formula & space group & system & theory & result \\
\hline
Y$_{2}$Hf$_{3}$Zn$_{2}$ & R3m & Zn-site Hg ($\mathrm{Hg_{Zn}}$) (next to 4 Hf, 4 Y and 3 Zn), 1 in 8 & TM & electronic DOS in a window of about ±0.4 eV centered on the Fermi energy 0.722 states/eV per atom \\
(001) Sc$_{2}$TiNbGe$_{2}$ surface & P$\bar{4}$m2 & 7.3 Å film & r²SCAN & electronic DOS in a window of about ±0.2 eV centered on the Fermi energy 0.503 states/eV per atom \\